Simulation summary

HSE predicts that calcium tungstate (CaWO4) (I41/a, tetragonal) has a calculated direct gap E_g,dir of 5.594 eV.
HISS gives S replacing Se (SSe) (site 5 of 5) in Pt4SnSe10 (P-3m1, trigonal) (x_S = 2.5%) (remark: doubtful: differences from other cells or methods may come from unequal k-meshes, smearings or other settings) a DOS near E_F (about ±0.4 eV) of 0.049 states/eV per atom.
MACE-MPA-0 (machine-learned potential) predicts that Nb3ON2 (P4/mmm, tetragonal) has a V/N of 13.0 A^3/atom.
r²SCAN gives MoTa4SSe9 (Cm, monoclinic) a DOS near E_F (about ±0.4 eV) of 0.518 states/eV per atom.